{"compound": "hexagonal La2AgZn3", "space_group": "P-6m2, #187", "method": "DFT-PBEsol", "volume [Å³ per atom]": 22.0}
{"compound": "cubic TaAuCuZn", "space_group": "F-43m, #216", "system": "at the lattice parameters of HfAuCuZn", "method": "DFT-HSE06", "density of states within about 0.2 eV of the Fermi level [states/eV per atom]": 0.390, "mean Fermi velocity [10⁵ m/s]": 5.424}